When HfZrSn2S8 (C2/m) (uniaxial [010] strain of +1%) is calculated with DFT (PBE) (remark: doubtful: the gap is so narrow that the bands may be inverted), the average electron effective mass is 0.18 m0.

When B1 rubidium fluoride (ε_biax = -3% in the (110) plane, all other strains zero) is calculated with PBE+D4, the average electron effective mass is 0.47 m0.

We ran optB88-vdW on Ge3Si3N8 (P-6) (+1.5% biaxial strain in the (0001) plane, other dimensions held) and found that its average electron effective mass is 0.34 m0.

We ran GLLB-SC on LiGeTaO5 (C2/c) (+2.4% uniaxial strain along [010]) and found that its average electron effective mass is 0.80 m0.

We ran r2SCAN+D4 on MgZn4O5 (C2/m) ((001) biaxial strain, ε = -1.5%) and found that its average electron effective mass is 0.25 m0.

We ran r2SCAN meta-GGA on CdPbSTe (P3m1) and found that its average electron effective mass is 0.39 m0.

We ran optB88-vdW on ScInN2 (P4/mmm) (uniaxial [001] strain of +0.75%) (remark: doubtful: the gap is so narrow that the bands may be inverted) and found that its average electron effective mass is 0.07 m0.

When RbPbI2Br (Pmmm) (pressure: 4 GPa) is calculated with DFT-LDA, the average electron effective mass is 0.25 m0.